Calculated properties

Compound, Symmetry, Case, Theory, Remark, Result
SiH₃CH₃(a) → SiH₂CH₃(a) + H(a) on Si-terminated t-WSi₂(112) predosed to a coverage of 6.4 Br atoms/nm², -, slab cell with a surface area of 1.24 nm², harmonic transition-state theory on RPBE//rev-vdW-DF2, the layer has a lower arrangement that the search missed; the surface itself rearranges, "common logarithm of the reaction probability per surface collision from the gas phase at 300 °C, layer blocking not included -20.7"
monoclinic HfO₂, P2₁/c, "Sc–Li defect pair (Sc_Hf–Liᵢ), energetically preferred configuration in each charge state", DD-r2SCAN, not checked against measurements, transition level ε(+1/0) measured from the VBM 0.81 eV; pressure coefficient of the energy separation from the VBM up to the (+1/0) level 4 meV/GPa; pressure coefficient of EC − ε(+1/0) 4 meV/GPa
N_O in the vicinity of the SiO₂/Si₃N₄ heterointerface, -, "1.4 Å from interface 2 in a-SiO₂, coordinated by 2 Si", r2SCAN meta-GGA, one site in one model; the same calculation in HSE06 missed its lab check, (0/-1) charge transition level above the VBM of amorphous Si₃N₄ 0.65 eV
a single Na adatom on bare InP(110), -, -, DFT (PBEsol), the same calculation in r2SCAN+rVV10 missed its lab check on metal adatoms, atomic adsorption energy with respect to the isolated atom (negative means binding) -1.584 eV